Calculated properties

When Ti3TaIn2 in P4/mmm (at a pressure of 5 GPa) is calculated with DFT (PBEsol), the minimum optical phonon frequency ω_min at the Γ point (imaginary modes negative) is 101.9 cm-1.

When ordered GaAs0.4Sb0.6 in Imm2 is calculated with DFT (r2SCAN), the E_form is -0.3 eV atom⁻¹.

We ran SOGGA11 on MgFeF6 in R-3 (remark: doubtful: the average over energy may be far from the value at the Fermi level itself, and can even change the other way) and found that its density of states within about 0.2 eV of the Fermi energy is 0.967 states/eV per atom.

We ran evGW@r²SCAN on Ca2TaN3 in C2/c and found that its calculated bandgap energy is 2.8 eV.

We ran SOGGA11 on ScZr3C in Pm-3m (cell parameters taken from ScZr3O) and found that its minimum optical phonon frequency ω_min at the Γ point (imaginary modes negative) is 140.3 cm-1.

When Ca2SiTe4 in I-42m is calculated with PET-MAD-S 1.6 (machine-learned potential) (remark: without LO-TO splitting), the maximum zone-center phonon frequency (no LO-TO splitting) is 361 cm-1.

When rock-salt ZnO in Fm-3m (+1.5% biaxial strain in the (110) plane, other dimensions held) is calculated with AM05, the calculated bandgap energy is 0.8 eV. When unstrained ZnO (adamantine, P63mc) is measured, the band gap is 3.3 eV (300 K).

When Sc2CrAuC in P4/mmm (at a pressure of 4 GPa) is calculated with BLYP, the density of states within about 0.2 eV of the Fermi energy is 0.623 states/eV per atom and the spin polarization around the Fermi energy is 8.42 %.